| formula | case | theory | remark | result |
|---|---|---|---|---|
| a-Y2Si2O7 | one Kr atom, at one cell's lowest site, centred 2 Å from the nearest atom of the undisturbed glass, closest contact Kr to O 2.89 Å, at rest | r2SCAN+rVV10 | a learned potential made the glass; bonds of the glass change | largest harmonic wavenumber of the guest species with the host immobilized 140 cm-1; 2nd largest harmonic wavenumber of the guest species with the host immobilized 130 cm-1; 3rd highest guest harmonic frequency in the frozen-host approximation 80 cm-1 |
| silicon-rich hydrogenated amorphous silicon nitride (SiN:H) with 13% H (modelled as Si52N56H16) | one NH3 molecule, at one cell's bottleneck, centred 1.72 Å from the nearest atom of the undisturbed glass, closest contact N to Si 1.77 Å, at the transition state | r2SCAN+rVV10 | the glass is a bond-switching model; bonds of the glass change; for the intact gas, which may also react with the glass; the gas reacts beyond the saddle; a lower path may be missing | largest harmonic wavenumber of the guest species with the host immobilized 3510 cm-1; 2nd largest harmonic wavenumber of the guest species with the host immobilized 3370 cm-1; 3rd highest guest harmonic frequency in the frozen-host approximation 3270 cm-1; 4th highest harmonic vibrational wavenumber of the guest in the rigid glass 1530 cm-1; 5th highest harmonic vibrational wavenumber of the guest in the rigid glass 1480 cm-1; 6th highest harmonic vibrational wavenumber of the guest in the rigid glass 1310 cm-1 |
| a-GeSe | one Ar atom, at one cell's lowest site, centred 3.36 Å from the nearest atom of the undisturbed glass, closest contact Ar to Se 3.46 Å, at rest | r2SCAN+rVV10 | a learned potential made the glass | largest harmonic wavenumber of the guest species with the host immobilized 90 cm-1; 2nd largest harmonic wavenumber of the guest species with the host immobilized 70 cm-1; 3rd highest guest harmonic frequency in the frozen-host approximation 30 cm-1 |
| a-As2Se3 | one CH4 molecule, at one cell's bottleneck, centred 1.76 Å from the nearest atom of the undisturbed glass, closest contact H to As 2.49 Å, at the transition state | r2SCAN+rVV10 | a learned potential made the glass; one of the path's saddles is unconfirmed, so the barrier may be too low; a lower path may be missing | 7th highest harmonic vibrational wavenumber of the guest in the rigid glass 1320 cm-1; 8th highest harmonic vibrational wavenumber of the guest in the rigid glass 1300 cm-1; 9th highest harmonic vibrational wavenumber of the guest in the rigid glass 1270 cm-1; 10th highest harmonic vibrational wavenumber of the guest in the rigid glass 400 cm-1; 11th highest harmonic vibrational wavenumber of the guest in the rigid glass 310 cm-1; 12th highest harmonic vibrational wavenumber of the guest in the rigid glass 270 cm-1 |